According to HSE06, DB_Si (back-bonded to 1 Ge + 1 O + 1 Si) in the near-interface region of SiO<sub>2</sub>/Si<sub>0.5</sub>Ge<sub>0.5</sub>(001) with Si<sub>0.5</sub>Ge<sub>0.5</sub> strained in plane to Si (0.7 Å into the Si0.5Ge0.5 from interface 2, Fermi level at the VBM of Si0.5Ge0.5, against H2 molecules) (remark: one site in one model; not checked against measurements) has a defect formation energy from the H-passivated site, charge state +1 of 0.94 eV, a defect formation energy from the H-passivated site, charge state 0 of 1.05 eV and a defect formation energy from the H-passivated site, charge state -1 of 1.91 eV.
According to PBE0-D3(BJ)/SMD//B3LYP-D4, the aqueous cleavage of the Si-O bond of Si(CH3)3-OSi(OH)3 (a cluster model of a silylated oxide or low-k film) by water (helped by H2SO4) (3 further explicit waters, etchant at 1 mol/L, its parts already together, direct path with no adduct) (remark: this method missed its lab check) has a G(reactant complex) − G(separated reactants) at 25 °C of 9.0 kJ/mol, a Gibbs energy of the transition state relative to the separated reactants (Si-O forms, Si-O breaks and H transfer, 25 °C) of 90.6 kJ/mol and a Gibbs free energy of the product complex relative to the separated reactants at 25 °C of 27.1 kJ/mol.
According to PBE0-D4//rev-vdW-DF2, solid Cu2(C6H8)(hfac)2 (C6H8 has SMILES C=CC#CCC) (molecular crystal, space group Aea2, 4 formula units per primitive cell, an ordered model of a disordered crystal) (remark: the same calculation in rev-vdW-DF2 missed its lab check on differences between like compounds) has a magnitude of the static lattice energy (vibrations neglected) of 129.5 kJ/mol, a molar enthalpy of sublimation at T = 298 K, taken as the electronic sublimation energy minus 2RT of 124.5 kJ/mol and a D4 dispersion correction to the static sublimation energy of 138.6 kJ/mol.
According to r2SCAN-D4//ωB97X-D3(BJ), gaseous c-C4HF7 (name: heptafluorocyclobutane) (remark: this method's mean absolute error is over its lab check's limit) has an IE_v of 11.17 eV.